{"compound": "hydrogen interstitial defect in a-In-Zn-O, In/Zn = 5/1", "system": "174-atom supercell, sample 3, E_F at the CBM, referenced to ½H2", "method": "HSE06 (relaxed in HSE06)", "remark": "a learned potential made the glass; not checked against measurements", "formation energy at the most stable site in charge state +1 [eV]": -1.65, "formation energy E_f at the most favorable site for charge -1, with the -1 state restricted to the hydride [eV]": 0.77}
{"compound": "low-density a-InGaZnO4 (5.53 g/cm³) with interstitial H", "system": "168-atom supercell, sample 7, E_F at the CBM, referenced to ½H2", "method": "HSE06", "remark": "a learned potential made the glass; not checked against measurements; includes a lasting rearrangement of the glass", "energy of formation at the most favourable site as a hydroxyl group with two neighbouring trapped electrons (charge -1) [eV]": -0.51}
{"compound": "V_O in a-In-Ga-Zn-O (In:Ga:Zn = 4:2:3)", "system": "168-atom supercell, sample 4, E_F at the CBM, referenced to ½O2", "method": "HSE06 (relaxed in HSE06)", "remark": "a learned potential made the glass; not checked against measurements", "formation energy at the most stable site in charge state +2 [eV]": 1.95, "formation energy at the most stable site in charge state 0 [eV]": 2.52}
{"compound": "O vacancy in amorphous Ga–Zn–O with a cation ratio Ga:Zn of 2:1", "system": "168-atom supercell, sample 5, E_F at the CBM, referenced to ½O2", "method": "HSE06 (relaxed in HSE06)", "remark": "a learned potential made the glass; not checked against measurements", "formation energy at the most stable site in charge state +2 [eV]": 3.47}